Computed values

## B2 CoGa (Pm-3m), substitutional Ge on the Ga site (GeGa), 1 in 16
DFT (PBE) results
lattice constant a: 2.893 Å
mean distance from the doped site to its 8 nearest neighbours: 2.466 Å
change in volume per atom: 0.196 %

## Ca4GeN4 (P21/c), Sb substituting for Ge, 1 in 4
DFT (PBEsol) results
lattice constant a: 9.231 Å
lattice constant b: 6.043 Å
lattice constant c: 11.20 Å
mean distance from the doped site to its 4 nearest neighbours: 2.017 Å
change in volume per atom: 2.539 %

## Ge3Si3N8 (P-6), Sb substituting for Ge, 1 in 6
DFT (PBEsol) results
lattice constant a: 7.913 Å
lattice constant c: 3.030 Å
mean distance from the doped site to its 4 nearest neighbours: 2.052 Å
change in volume per atom: 2.953 %

## tetragonal Al1 Cr1 Mo1 (I4mm), substitutional Si on the Al site (SiAl), 20% Si
DFT (PBEsol) results
lattice constant a: 3.057 Å
lattice constant c: 8.700 Å
mean distance from the doped site to its 14 nearest neighbours: 2.782 Å
change in volume per atom: -1.728 %